First-principles data

Calculations on the homogeneous gas reaction MoOCl4 + H2 → MoH(OH)Cl4 (addition route) with ωB97X-D3(BJ) yield a reaction entropy change ΔS at 298 K and a pressure of 1 bar of -109.9 J/(mol K) and a zero-point vibrational energy contribution to the heat of reaction of 25.2 kJ mol⁻¹. With ωB97X-D3(BJ), we obtain for the gas-phase reaction TiF4 + N2H4 → Ti(NH2NH)F3 + HF a reaction entropy change ΔS at 298 K and a pressure of 1 bar of -3.8 J/(mol K) and a zero-point vibrational energy contribution to the heat of reaction of -9.2 kJ mol⁻¹.